First-principles data

When the band of the antisymmetric Si-O stretch of O bonded to two Si (one mode per cell) at the reacting site before the step O-SiMe3* + WF6 → O-WF5* + SiMe3F (earlier: SiMe3(NMe2) binds at O-H and loses NMe2 as HNMe2) on α-cristobalite SiO2(101) with 4.9 single silanols per nm² (1.6 nm² cell) is calculated with DFT (PBEsol) (remark: such values missed their lab check in r2SCAN+rVV10), the harmonic wavenumber is 1056 cm⁻¹.